Simulation summary

When the (110) surface of NiCu2Zn3 (P4/mmm) (7.6 Å film) is calculated with GGA-PBEsol, the WF is 4.5 eV.
We ran r2SCAN+SOC on Y2Pd5Cu5 (Pmmm) and found that its electronic DOS in a window of about ±0.4 eV centered on the Fermi energy is 0.311 states/eV per atom.
When Al-site Ge (next to 4 P) in Al6P5As (C222) (Ge doping level: 4.17%) is calculated with GGA-PBEsol (remark: doubtful), the cell spin magnetic moment is 0.225 μ_B and the maximum atom-resolved spin moment is 0.027 μ_B.
We ran PET-OMat-S (machine-learned potential) on Hf5Fe4Cu (P4/mmm) and found that its wavenumber of the lowest-lying optical phonon at the Brillouin zone centre (negative if imaginary) is 40.58 cm^-1.